First-principles data

cluster of 6 Mn atoms on the bare monoclinic HfO2(-111) surface, most stable configuration found, no reaction with the surface / GGA-PBEsol (remark: the same calculation in r2SCAN+rVV10 missed its lab check; the program warned about an electronic state; a cluster changed between flat and heaped in this method; the flat form isn't level) / Eb = (E_slab + n E_atom − E_cluster/slab)/n: 2.77 eV / reaction energy for dissociation into adsorbed fragments of 4 and 2 atoms: 3.02 eV / reaction energy for dissociation into adsorbed fragments of 3 and 3 atoms: 3.47 eV
4-atom Ru cluster supported on α-cristobalite SiO2(101) with a single-silanol density of 4.9 nm⁻², most stable configuration found, no reaction with the surface / HSE06+D3(BJ)//r2SCAN+rVV10 (remark: the same calculation in r2SCAN+rVV10 missed its lab check; rests on an intact structure that is metastable against reacting with the surface) / Eb = (E_slab + n E_atom − E_cluster/slab)/n: 2.49 eV / reaction energy for dissociation into adsorbed fragments of 2 and 2 atoms: 3.48 eV